DFT-PBEsol run on cubic Ba2ZrHfO6 (space group Fm-3m), at the lattice parameters of Ba2ZrTiO6 finished: mean nearest-neighbor separation = 2.201 Å, mean distance d_avg of the 6 nearest atoms from the Hf site = 2.030 Å
DFT-PBEsol run on rhombohedral Mo4TiN5 (space group R-3m), at the lattice parameters of Zr4TiN5 finished: mean nearest-neighbor separation = 2.197 Å, mean distance d_avg of the 6 nearest atoms from the Mo site = 2.256 Å